DFT results

tetragonal Co₅Al₄ [I4/mmm, No. 139] by WC -> density of states within about 0.2 eV of the Fermi level 1.144 states/eV per atom, spin polarisation near the Fermi level -54.23 %, largest spin moment on one atom 0.890 μB
hexagonal MnPdP [P6̄2m, No. 189], 120° magnetically ordered state by DFT-PBEsol -> density of states within about 0.2 eV of the Fermi level 0.611 states/eV per atom, largest spin moment on one atom 2.946 μB, energy relative to the parallel start 27.21 meV per Mn atom
monoclinic TiPtTe₄ [P2/m, No. 10] by r²SCAN+D3(BJ) -> density of states within about 0.2 eV of the Fermi level 0.515 states/eV per atom
hexagonal RaIrPdSe₆ [P6̄m2, No. 187] by rMS-RPBEl (remark: doubtful: the cell's symmetry or starting geometry may have kept it from a lower structure) -> density of states within about 0.2 eV of the Fermi level 0.478 states/eV per atom
tetragonal Np [P4/nmm, No. 129], under biaxial strain of +3.6% in the (001) plane by r²SCAN+SOC -> density of states within about 0.2 eV of the Fermi level 2.932 states/eV per atom, mean Fermi velocity 1.423 10⁵ m/s, mean in-plane stress, positive in tension 12.31 GPa
cubic TiSi [P2₁3, No. 198], at the lattice parameters of MnSi by PBEsol+SOC -> density of states within about 0.2 eV of the Fermi level 0.735 states/eV per atom
Ga2PAs [P4/mmm] by rVV10 -> density of states within about 0.2 eV of the Fermi level 0.491 states/eV per atom, mean Fermi velocity 7.521 10⁵ m/s
VMnCoNi [Pmmm] by DFT (LDA) -> density of states within about 0.2 eV of the Fermi level 0.867 states/eV per atom, mean Fermi velocity 2.924 10⁵ m/s, spin polarisation near the Fermi level 14.56 %, shear modulus (Hill average) 140.4 GPa, Young's modulus (Hill average) 358.4 GPa, largest spin moment on one atom 1.203 μB
rhombohedral Li₄Zn₃ [R3̄m, No. 166], input structure in space group C2/m by WC -> density of states within about 0.2 eV of the Fermi level 0.321 states/eV per atom, energy relative to the I4/mmm structure -63.27 meV/atom
orthorhombic RuNiAg₂Al₆ [Amm2, No. 38] by BEEF-vdW -> density of states within about 0.2 eV of the Fermi level 0.339 states/eV per atom
orthorhombic AgCuPdSn [Pmmm, No. 47] by DFT (r2SCAN) -> density of states within about 0.2 eV of the Fermi level 0.342 states/eV per atom, mean Fermi velocity 9.443 10⁵ m/s
A15 V₃Au, under biaxial strain of +1.5% in the (111) plane by LAK -> density of states within about 0.2 eV of the Fermi level 1.438 states/eV per atom
rhombohedral Pd₃Cu₂In₂ [R3̄m, No. 166], under biaxial strain of +1% in the (0001) plane by HSEsol -> density of states within about 0.2 eV of the Fermi level 0.284 states/eV per atom, energy relative to the unstrained cell 2.757 meV/atom, mean in-plane stress, positive in tension 2.843 GPa
WIrNi2 [I4/mmm], on the lattice of WCoNi2 by DFT-PBEsol -> density of states within about 0.2 eV of the Fermi level 0.657 states/eV per atom, mean Fermi velocity 3.960 10⁵ m/s, largest spin moment on one atom 0.000 μB
trigonal In₄NSb₃ [P3m1, No. 156] by TM -> density of states within about 0.2 eV of the Fermi level 0.212 states/eV per atom
orthorhombic Y₂AuCu [Pmc2₁, No. 26], at the lattice parameters of La₂AuCu by r²SCAN+D3(BJ) -> density of states within about 0.2 eV of the Fermi level 0.848 states/eV per atom